First-principles data

crystal, functional, conduction band offset E_c(second layer) − E_c(first layer) [eV], valence band offset E_v(first layer) − E_v(second layer) [eV], calculated band gap E_g of the first layer [eV], calculated band gap E_g of the second layer [eV]
"Sn0.125Si0.875–Sn0.03125Ge0.96875 heterointerface, (001) orientation, at the in-plane lattice constant of Si0.25Ge0.75", HSE06+SOC, 0.401, -0.578, 0.768, 0.591
"Ga0.875Al0.125Sb–Ga0.5In0.5As heterointerface, (001) orientation, at the in-plane lattice constant of AlP0.375Sb0.625", HSE06+SOC, -0.861, 0.742, 0.739, 0.620